| Formula | Symmetry | Method | Isotropic shear modulus μ (Hill approximation) [GPa] | Hill-averaged Young's modulus [GPa] | Stiffness matrix element C11 [GPa] | Stiffness matrix element C12 [GPa] | Stiffness matrix element C13 [GPa] | Stiffness matrix element C33 [GPa] |
|---|---|---|---|---|---|---|---|---|
| VNiGa | P63/mmc | PET-OMat-S (machine-learned potential) | 72.01 | 188.6 | 293.1 | 129.9 | 96.70 | 261.2 |
| Fe4TaHf | P-3m1, No. 164 | MACE-MPA-0 (machine-learned potential) | 62.53 | 167.1 | 253.8 | 123.8 | 123.0 | 286.3 |